rearranged form of amorphous Al2O3 with F, one impact of a neutral 35 eV Ar atom, incident along the normal, aimed at a point 0.1 Å from the highest atom, which is F, on a line that passes 0.07 Å from F 1.3 Å above the top and 0.98 Å from Al at the top, slab at 0 K, depths below the host's highest atom, negative above it by r2SCAN molecular dynamics (remark: one trajectory, not a mean; a learned potential made the glass) → kinetic energy of the slab (at 291.7 fs) 9.49 eV, kinetic energy of the slab (at 333.7 fs) 9.85 eV
(0001) surface of α-quartz SiO2 with 9.7 geminal silanols per nm², after 6.3 OH/nm² have been substituted by Cl, one impact of a neutral 50 eV Ar atom, normal impact, aimed 0.1 Å from the top Si atom, perpendicular distances of the path 1.97 Å to Cl 2.7 Å above the top and 1.32 Å to H 1.7 Å above the top, slab temperature 0 K, depth zero at the host's highest atom, positive into the slab, negative above by r2SCAN molecular dynamics (remark: the total energy wasn't well conserved; one trajectory, not a mean) → kinetic energy of the slab (at 26.5 fs) 2.42 eV, kinetic energy of the slab (at 30.9 fs) 2.85 eV, kinetic energy of the slab (at 39.8 fs) 16.05 eV, kinetic energy of the slab (at 87.7 fs) 19.84 eV, kinetic energy of the slab (at 209 fs) 15.26 eV, kinetic energy of the slab (at 331 fs) 13.92 eV
H-passivated 2×1 Si(100) surface with each dimer atom capped by a single H, one impact of a neutral 25 eV Kr atom, incidence normal to the surface, impact site 0.1 Å from the uppermost Si atom, passing 0.58 Å from H sitting 1.4 Å above the top and 0.10 Å from Si sitting at the top, target at 0 K, depths relative to the host's topmost atom, positive down by r2SCAN molecular dynamics (remark: one trajectory, not a mean) → kinetic energy of the slab (at 1.3 fs) 0.00 eV, kinetic energy of the slab (at 9.8 fs) 0.00 eV, kinetic energy of the slab (at 18.5 fs) 0.12 eV, kinetic energy of the slab (at 26.9 fs) 1.07 eV, kinetic energy of the slab (at 36.6 fs) 0.91 eV, kinetic energy of the slab (at 46.7 fs) 5.24 eV
Mo(110) + 0.5 ML O (3-fold hollow, 2×1), one impact of a neutral 50 eV Ar atom, 0° incidence, aimed 0.1 Å from the midpoint of the widest opening between the uppermost atoms, line of flight 1.57 Å from a Mo atom lying 0.1 Å beneath the top and 1.60 Å from another Mo atom lying 0.1 Å beneath the top, T_slab = 0 K, depths below the topmost host atom (negative above) by r2SCAN molecular dynamics (remark: one trajectory, not a mean) → kinetic energy of the slab (at 28.3 fs) 6.50 eV, kinetic energy of the slab (at 34.9 fs) 12.69 eV, kinetic energy of the slab (at 39.4 fs) 18.20 eV, kinetic energy of the slab (at 51.9 fs) 27.83 eV, kinetic energy of the slab (at 76.1 fs) 19.08 eV, kinetic energy of the slab (at 110 fs) 11.23 eV
chlorinated m-HfO2(-111) with 2.3 terminal Cl and 6.9 bridging Cl per nm², one impact of a neutral 25 eV Ar atom, incident along the normal, aimed at a point 0.1 Å from the highest Hf atom, on a line that passes 0.10 Å from Hf at the top and 1.27 Å from O 1.5 Å below the top, slab at 0 K, depths below the host's highest atom, negative above it by r2SCAN molecular dynamics (remark: the total energy wasn't well conserved; one trajectory, not a mean) → kinetic energy of the slab (at 516.4 fs) 5.08 eV
initially bare W(110) after adding 14.2 F per nm², one impact of a neutral 25 eV Ar atom, incident along the surface normal, path 1.68 Å from F at 1.6 Å above the top and 1.37 Å from F at 1.3 Å above the top, substrate at 0 K, depths relative to the highest host atom, positive downward by r2SCAN molecular dynamics (remark: one trajectory, not a mean) → kinetic energy of the slab (at 1.2 fs) 0.00 eV, kinetic energy of the slab (at 7.1 fs) 0.00 eV, kinetic energy of the slab (at 13 fs) 0.03 eV, kinetic energy of the slab (at 19.1 fs) 0.76 eV, kinetic energy of the slab (at 27.1 fs) 6.40 eV, kinetic energy of the slab (at 38.5 fs) 3.81 eV
adsorbate-free amorphous InGaZnO4, one impact of a neutral 15 eV Ar atom, incidence along the surface normal, impact parameter 0.86 Å with respect to O at 2.0 Å depth and 1.02 Å with respect to Zn at 2.0 Å depth, surface temperature 0 K, depth counted downward from the top host atom by r2SCAN molecular dynamics (remark: the total energy wasn't well conserved; one trajectory, not a mean; a learned potential made the glass) → kinetic energy of the slab (at 514.7 fs) 3.68 eV
rearranged form of amorphous Si3N4 with F and NH, one impact of a neutral 50 eV Ar atom, incident at 30° from the normal, on a line that passes 0.63 Å from N 1.0 Å below the top and 1.27 Å from H 0.8 Å below the top, slab at 0 K, depths below the host's highest atom, negative above it by r2SCAN molecular dynamics (remark: one trajectory, not a mean; a learned potential made the glass) → kinetic energy of the slab (at 24.2 fs) 6.42 eV, kinetic energy of the slab (at 28 fs) 17.09 eV, kinetic energy of the slab (at 51.1 fs) 23.67 eV, kinetic energy of the slab (at 89.9 fs) 15.69 eV, kinetic energy of the slab (at 110.1 fs) 14.03 eV, kinetic energy of the slab (at 146.5 fs) 13.11 eV